Zr4Te3Se in Pm, monoclinic
functional: r2SCAN
volume: 24 Å³ per atom

Zr3SiN(100) surface in Cmcm, orthorhombic, 6.9 Å film
functional: r2SCAN
work function: 3.1 eV

SrCaSb in I4/mmm, tetragonal
functional: r2SCAN
theoretical smallest direct gap: 0.394 eV

TaCoSi in Pnma, orthorhombic, substitutional Nb on the Ta site (Nb_Ta), 1 in 8
functional: HSE06
density of states within about 0.4 eV of the Fermi level: 0.209 states/eV per atom

perovskite LuGaO3(100) surface, 11.0 Å film
functional: HISS
remark: doubtful: it includes the strain energy of another functional's geometry
surface energy: 1.5 J/m²

Ba2Pd3AuSn4 in P-4m2, tetragonal, neutral vacant Sn site (Va_Sn) (site 1 of 3), 30-atom cell, from the pure elements
functional: r²SCAN+D3(BJ)
formation energy: 2.0 eV

Pt5Cu6Zn in Immm, neutral Cu-on-Pt antisite (site 2 of 3), 36-atom cell
functional: vdW-DF-C09
remark: doubtful: the average over energy may be far from the value at the Fermi level itself, and can even change the other way
density of states within about 0.4 eV of the Fermi level: 0.563 states/eV per atom

InGa3Al2Te6 in Cm, monoclinic
functional: SevenNet-l3i5+D3(BJ) (machine-learned potential)
formation energy: -0.3 eV per atom

FeCo3Ga2(110) surface in P4/mmm, tetragonal, 4.0 Å film
functional: PBEsol
mean distance to the nearest neighbour: 2.383 Å
distance between the film's outermost nuclei: 2.564 Å
shortest distance between two atoms: 2.309 Å

AuInO2 in R-3m, rhombohedral
functional: PBEsol
volume: 15 Å³ per atom

Au3Ag in I4/mmm, (100) surface, 6.1 Å film
functional: r2SCAN
mean distance to the nearest neighbour: 2.857 Å
distance between the film's outermost nuclei: 4.109 Å
shortest distance between two atoms: 2.828 Å

perovskite YGaO3 in Pnma, Zn substituting for Ga, 1 in 8
functional: BEEF-vdW
theoretical widest gap near the Fermi level: 3.815 eV
theoretical gap between filled and empty levels: 0.000 eV

ZrTi2Fe3 in P4/mmm
functional: HSE06
remark: doubtful: it includes the strain energy of another functional's geometry
formation energy: 0.1 eV per atom

Tl3Cd2I7 in Pbam, orthorhombic
functional: r2SCAN
theoretical band gap: 2.0 eV

TaV2W2Si10 in I4/mmm
functional: HSE06
density of states within about 0.4 eV of the Fermi level: 0.222 states/eV per atom

In2Ga5P2As5 in Imm2, orthorhombic, neutral P antisite on the As site (P_As) (site 4 of 5), 28-atom cell
functional: HSE06
theoretical widest gap near the Fermi level: 1.211 eV
theoretical gap between filled and empty levels: 1.211 eV

ZrCu2Zn(110) surface in Fm-3m, cubic, 4.3 Å film
functional: PBEsol
remark: doubtful
density of states within about 0.2 eV of the Fermi level: 0.690 states/eV per atom

GdPdSb(10-10) surface in P6_3mc, hexagonal, 7.9 Å film
functional: r2SCAN
net magnetic moment: 2.3 μB per atom

Mg3BN3(110) surface in P4/mmm, tetragonal, 6.5 Å film
functional: HSE06
surface energy: 0.8 J/m²

MoPd2Au2(10-10) surface in P-3m1, trigonal, 9.7 Å film
functional: r²SCAN+SOC
density of states within about 0.2 eV of the Fermi level: 0.622 states/eV per atom

MnRh6Pt in Pmmm, orthorhombic, neutral H interstitial (H_i), 32-atom cell
functional: r2SCAN
largest shift of a host atom: 0.035 Å

Ga5NAs4(100) surface in Imm2, orthorhombic, 3.8 Å film
functional: HSE06
theoretical band gap: 2.7 eV

La2Ir4Sn3Ge in P-4m2, tetragonal, neutral vacant Ir site (Va_Ir) (site 3 of 3), 30-atom cell, from the pure elements
functional: HSE06
remark: doubtful: it includes the strain energy of another functional's geometry
formation energy: 1.0 eV

gamma′-Ni3Al in Pm-3m, Zn substituting for Ni, 1 in 24
functional: PBEsol
density of states within about 0.4 eV of the Fermi level: 0.954 states/eV per atom
spin polarisation near the Fermi level: -14.51 %
net spin moment of the cell: 3.025 μB
largest spin moment on one atom: 0.188 μB